crystal, symmetry, observed, theory, result
GaSiO6P, P1, -, r²SCAN, electronic contribution to the dielectric constant 2.53; frequency of the lowest Γ-point optical mode 117 cm⁻¹; highest phonon frequency at Γ with the non-analytical term correction 1241 cm⁻¹
BiAcF6, Pm-3, -, r²SCAN, electronic contribution to the dielectric constant 3.55; frequency of the lowest Γ-point optical mode -147 cm⁻¹; highest phonon frequency at Γ with the non-analytical term correction 526 cm⁻¹
BeLiAs, P4/nmm, -, r²SCAN, electronic contribution to the dielectric constant 8.08; frequency of the lowest Γ-point optical mode 123 cm⁻¹; highest phonon frequency at Γ with the non-analytical term correction 570 cm⁻¹; frequency of the softest polar mode 214 cm⁻¹; static birefringence Δn(0) 0.69
thorium diselenide, Amm2, -, r²SCAN, electronic contribution to the dielectric constant 9.96; wavenumber of the softest optical phonon 31 cm⁻¹; highest phonon frequency at Γ with the non-analytical term correction 225 cm⁻¹; total width of the hyperbolic bands 133 cm⁻¹; frequency of the softest polar mode 31 cm⁻¹
ZnTl2F4, I4/mmm, -, HSE06, electronic contribution to the dielectric constant 3.11; frequency of the lowest Γ-point optical mode 27 cm⁻¹; highest phonon frequency at Γ with the non-analytical term correction 413 cm⁻¹
BiScKr2F6, Fm-3m, -, r²SCAN, electronic contribution to the dielectric constant 2.82; frequency of the lowest Γ-point optical mode 70 cm⁻¹; highest phonon frequency at Γ with the non-analytical term correction 527 cm⁻¹
PO2, Pnma, -, HSE06, electronic contribution to the dielectric constant 2.76; frequency of the lowest Γ-point optical mode 62 cm⁻¹; highest phonon frequency at Γ with the non-analytical term correction 1348 cm⁻¹
beryllium fluoride, I-43m, -, r²SCAN, electronic contribution to the dielectric constant 1.54
sodium metaborate, R-3c, -, r²SCAN, electronic contribution to the dielectric constant 1.84; wavenumber of the softest optical phonon -90 cm⁻¹; highest phonon frequency at Γ with the non-analytical term correction 1565 cm⁻¹
UCa4K2Si4O16, P-1, -, r²SCAN, electronic contribution to the dielectric constant 2.85; wavenumber of the softest optical phonon 50 cm⁻¹; highest phonon frequency at Γ with the non-analytical term correction 1099 cm⁻¹; Pekar factor 1/ε∞ − 1/ε_0 0.236
Al2CuGe2As5, C2, -, r²SCAN, electronic contribution to the dielectric constant 13.71
AcKO2, R-3m, -, r²SCAN, electronic contribution to the dielectric constant 3.38
ZrBa2O3F2, I-4m2, -, r²SCAN, electronic contribution to the dielectric constant 3.61
Bi2BaS4, Pnma, -, r²SCAN, electronic contribution to the dielectric constant 8.94; frequency of the lowest Γ-point optical mode 20 cm⁻¹; highest phonon frequency at Γ with the non-analytical term correction 296 cm⁻¹; average frequency of the IR-active modes 63 cm⁻¹
TiReO5CN, Cm, -, r²SCAN, electronic contribution to the dielectric constant 4.78
W2PbTl2O8, R-3m, -, r²SCAN, electronic contribution to the dielectric constant 4.21
InTlLi2O4, I-4m2, -, r²SCAN, electronic contribution to the dielectric constant 4.94; wavenumber of the softest optical phonon 105 cm⁻¹; highest phonon frequency at Γ with the non-analytical term correction 621 cm⁻¹; Li vibrational wavenumber (in phase with its own images) 270 cm⁻¹
CsLaSe2O8, P2_1/c, -, r²SCAN, electronic contribution to the dielectric constant 2.84; frequency of the lowest Γ-point optical mode 34 cm⁻¹; highest phonon frequency at Γ with the non-analytical term correction 926 cm⁻¹
BiYSb2O8, C2, -, r²SCAN, electronic contribution to the dielectric constant 4.55; frequency of the lowest Γ-point optical mode 103 cm⁻¹; highest phonon frequency at Γ with the non-analytical term correction 733 cm⁻¹; average frequency of the IR-active modes 179 cm⁻¹
potassium stannate, Cmc2_1, -, r²SCAN, electronic contribution to the dielectric constant 2.94; frequency of the lowest Γ-point optical mode 85 cm⁻¹; highest phonon frequency at Γ with the non-analytical term correction 712 cm⁻¹; average frequency of the IR-active modes 159 cm⁻¹
Na4Al3Si3O12Cl, P-43n, -, r²SCAN, electronic contribution to the dielectric constant 2.21; frequency of the lowest Γ-point optical mode 79 cm⁻¹; highest phonon frequency at Γ with the non-analytical term correction 1080 cm⁻¹; average frequency of the IR-active modes 165 cm⁻¹
LaCN2Cl, P2_1/m, -, r²SCAN, electronic contribution to the dielectric constant 4.41; frequency of the lowest Γ-point optical mode 75 cm⁻¹; highest phonon frequency at Γ with the non-analytical term correction 2179 cm⁻¹
titanium dioxide, Cmmm, "TiO2 (rutile, P42/mnm): electronic permittivity 7 (single crystal, direction not clearly stated)", r²SCAN, electronic contribution to the dielectric constant 6.59; wavenumber of the softest optical phonon -365 cm⁻¹; highest phonon frequency at Γ with the non-analytical term correction 872 cm⁻¹; maximum refractive index n over all polarization directions 2.70; maximum principal value of the titanium Born effective charge tensor 10.09 e
red lead, P4_2/mbc, -, r²SCAN, electronic contribution to the dielectric constant 5.26; frequency of the lowest Γ-point optical mode 33 cm⁻¹; highest phonon frequency at Γ with the non-analytical term correction 561 cm⁻¹